Simulation summary

formula  space group  case  theory  d_min(Sn–Sb), q = -2 [Å]  Sn dopant offset from the lattice site at q = -2 [Å]
stibnite Sb2S3  Pnma  Sn on S's site, on the 4c site with 3 Sb neighbours at a mean 2.75 Å  HSE06  2.83  0.27